a-HfO$_2$ (6.7 OH/nm²), reaction [C3H4F3S]* + HfCl4 → Cl* + [C3H4F3S]HfCl3 at a full inhibitor layer of CF3C2H4SH (bound by CF3C2H4SH + OH* → C3H4SF3* + H2O; 3.3 per nm²), cell footprint 1.19 nm²; rev-vdW-DF2//r2SCAN+rVV10 (remark: not checked against measurements; in the adsorbed product the ligand only bridges to the surface; one patch of a glass that a learned potential made); reaction energy (from the separated reactants to the adsorbed products) -0.86 eV
bare Ru(0001) surface, bis(cyclopentadienyl)cobalt adsorbed on a full inhibitor layer of acetic acid (bound by AcOH → C2H3O2* + ½ H2; 7.6 per nm²), 1.57 nm² supercell, gas pressure 10 Pa; transition-state theory on rev-vdW-DF2//r2SCAN+rVV10 (remark: not checked against measurements; with estimated vibrations); log10 of the equilibrium fractional coverage by the intact molecule, ignoring reactions (250 °C) -10.4
methylated a-SiO$_2$ (SiOCH model) with 2.8 Si-CH$_3$ and 1.4 OH per nm², bis(cyclopentadienyl)nickel adsorbed on a full inhibitor layer of (dimethylamino)trimethylsilane (bound by SiMe3(NMe2) + H* → SiC3H9* + C2H7N; 0.7 per nm²), cell footprint 1.45 nm²; optB88-vdW//r2SCAN+rVV10 (remark: not checked against measurements; one patch of a glass that a learned potential made; the slab may have a lower form); molecular adsorption energy (negative if bound) -0.76 eV
clean TiN(100) surface, reaction AlHMe2 → C2H6Al* + H* (by C-H scission, on the surface's metal atoms; AlHMe2 = hydridodimethylaluminium) at a full inhibitor layer of butanethiol (bound by BuSH → C4H9S* + ½ H2; 5.6 per nm²), less one molecule per cell,, 1.78 nm² supercell, gas pressure 10 Pa; transition-state theory on optB88-vdW//r2SCAN+rVV10 (remark: not checked against measurements; from a constrained structure, not a true saddle; other bonds change too; the inhibitors move aside, over an unknown barrier; the reference layer relaxed to a lower form; with estimated vibrations); log10 of the reverse rate constant in s⁻¹ (250 °C) 11.0
bare Cu(111) surface, tricarbonyl(1,3-cyclohexadiene)ruthenium adsorbed on a full inhibitor layer of acetylacetone (enol) (bound by Hacac → C5H7O2* + ½ H2; 2.7 per nm²), less one molecule per cell,, cell footprint 1.48 nm²; optB88-vdW//r2SCAN+rVV10 (remark: not checked against measurements; the inhibitors move aside, over an unknown barrier); molecular adsorption energy (negative if bound) -1.06 eV
tungsten (110) surface with an ordered (2×1) oxygen adlayer in three-fold hollows at half-monolayer coverage, reaction Ru(EtCp)2 → C14H17Ru* + H* (by C-H scission, on the surface's metal atoms; Ru(EtCp)2 = bis(ethylcyclopentadienyl)ruthenium) at a full inhibitor layer of aniline (bound by aniline → C6H6N* + ½ H2; 3.5 per nm²), 1.70 nm² supercell, gas pressure 10 Pa; transition-state theory on rev-vdW-DF2//r2SCAN+rVV10 (remark: not checked against measurements; an unconfirmed saddle; the inhibitors move aside, over an unknown barrier; with estimated vibrations); Arrhenius activation energy of the reaction from the adsorbed state (250 °C) 2.44 eV; log10 of the rate constant of the reaction from the adsorbed state in s⁻¹ (250 °C) -10.1; log10 of the reverse rate constant in s⁻¹ (250 °C) 11.3; log10 of the reaction probability per collision (250 °C) -25.1
amorphous Ta2O5 with 4.7 OH per nm², carrying the product of O-H* + Ru(acac)2(CO)2 → O-Ru(acac)(CO)2* + Hacac, reaction Ru(acac)(CO)2* + H2 → RuH(CO)2* + Hacac, 1.27 nm² supercell, gas pressure 10 Pa; transition-state theory on r2SCAN+rVV10 (remark: not checked against measurements; a lower path may exist; one patch of a glass that a learned potential made; the precursor's own reaction is doubtful; the reference surface relaxed to a lower form; the slab has a lower form); Arrhenius activation energy of the reaction from the adsorbed state (250 °C) 1.67 eV; log10 of the prefactor of the reaction from the adsorbed state in s⁻¹ (250 °C) 10.6; log10 of the rate constant of the reaction from the adsorbed state in s⁻¹ (250 °C) -5.5; log10 of the reverse rate constant in s⁻¹ (250 °C) 0.9; log10 of the reaction probability per collision (250 °C) -18.0
amorphous MoO$_3$ slab with a surface OH density of 4.1 per nm², modeling the native oxide on molybdenum, reaction MoCl5 → MoCl4* + Cl* at a full inhibitor layer of butylphosphonic acid (bound by BuPO3H2 + OH* → PC4H10O3* + H2O; 3.4 per nm²), cell footprint 1.46 nm²; r2SCAN+rVV10 (remark: not checked against measurements; a product has no bond to the surface, and might desorb; a surface atom is drawn up, over an unknown barrier; may be too low, as electrons probably enter the slab's coarsely sampled conduction band; one patch of a glass that a learned potential made); reaction energy (from the separated reactants to the adsorbed products) -1.34 eV
bare Mo(110) surface, inhibitor layer of 1-hexene (bound by BuCHCH2 → BuCHCH2*), cell footprint 1.54 nm²; optB88-vdW//r2SCAN+rVV10 (remark: r2SCAN+rVV10 missed its lab check on layers' densities and losses; another form of the layer is likelier); saturation coverage (until sites run out or further molecules gain over 0.7 eV less than the first) 3.9 molecules per nm²
OH/H-terminated Si(100)-(2×1) (one of each per dimer, all OH on the same side of the dimer row), reaction Si-H* + MoCl5 → Si-Cl* + MoHCl4 at a full inhibitor layer of (dimethylamino)trimethylsilane (bound by SiMe3(NMe2) + H* → SiC3H9* + C2H7N; 3.4 per nm²), less one molecule per cell,, 1.18 nm² supercell, gas pressure 10 Pa; transition-state theory on rev-vdW-DF2//r2SCAN+rVV10 (remark: not checked against measurements; an electron may have moved between the precursor and the surface; an unconfirmed saddle; with estimated vibrations); log10 of the net rate per site in s⁻¹, ignoring competing reactions (250 °C) -5.1; log10 of the net rate per site in s⁻¹, ignoring competing reactions (400 °C) -4.1; log10 of the net rate per site in s⁻¹, ignoring competing reactions (550 °C) -3.3
clean c-TaN(100), distorted, MoO2Br2 adsorbed, 1.54 nm² supercell, gas pressure 10 Pa; transition-state theory on r2SCAN+rVV10 (remark: not checked against measurements; the ideal slab's distortion is peculiar to this cell); log10 of the equilibrium fractional coverage by the intact molecule, ignoring reactions (250 °C) 0.0
(0001) face of beta-Si$_3$N$_4$ with a mixed termination of 6.0 Cl and 6.0 NH per square nanometre, reaction N-H* + HfCl4 → N-HfCl3* + HCl, cell footprint 1.50 nm²; r2SCAN+rVV10 (remark: this method missed its lab check on barriers; a lower path may exist); activation barrier (from the adsorbed state) 3.66 eV; transition-state energy (relative to the separated reactants) 3.32 eV